## Ti/Ta(110) (single adatom, 3% biaxial compression)
r²SCAN+rVV10 results
remark: this method missed its lab check on metal adatoms; functionals disagree on its spin
adsorption energy relative to the free atom (negative = bound): -4.653 eV

## single Os atom adsorbed on Al(111)
RPBE results
remark: the same calculation in r2SCAN+rVV10 missed its lab check on metal adatoms; it's partly embedded in the top layer
adsorption energy relative to the free atom (negative = bound): -5.733 eV

## Al/Pt(111) (single adatom, 1.5% biaxial compression)
DFT (PBEsol) results
remark: the same calculation in r2SCAN+rVV10 missed its lab check on metal adatoms
adsorption energy relative to the free atom (negative = bound): -5.115 eV

## a single Zr adatom on Ru(0001)
RPBE results
remark: the same calculation in r2SCAN+rVV10 missed its lab check on metal adatoms
adsorption energy relative to the free atom (negative = bound): -6.591 eV